[DD-PBE0 on HSE06 geometries] rutile germanium dioxide, Cu dopant on a Ge site, charge 0, spin 3/2, about Cs symmetry, nucleus: Cu with 6 O at 1.90 to 1.98 Å, part of the defect and with the most spin (remark: transition-metal guests' couplings missed their lab check; the orbital term is left out, and may be large): anisotropic part (A∥ − A_iso)/2 of the ⁶³Cu hyperfine interaction = -10.2 MHz
[r2SCAN on HSE06 geometries] bixbyite yttrium oxide, Cu dopant on an Y site, charge -1, spin 1/2, on the Y site with 6 O at a mean 2.28 Å, about C1 symmetry, nucleus: Cu with 4 O at 1.96 to 2.13 Å, part of the defect and with the most spin (remark: transition-metal guests' couplings missed their lab check; the orbital term is left out, and may be large): anisotropic part (A∥ − A_iso)/2 of the ⁶³Cu hyperfine interaction = -237 MHz
[HSE06] monoclinic HfO2 [P21/c], C on O's site next to interstitial Cu, charge 0, spin 1/2, on the O site with 4 Hf at a mean 2.20 Å, about C1 symmetry, nucleus: Cu with 1 C at 1.87 Å, 2 O at 1.91 to 1.98 Å and 3 Hf at 2.59 to 2.72 Å, part of the defect, 1.87 Å from the atom with the most spin (remark: transition-metal guests' couplings missed their lab check; the orbital term is left out, and may be large): anisotropic part (A∥ − A_iso)/2 of the ⁶³Cu hyperfine interaction = -48.2 MHz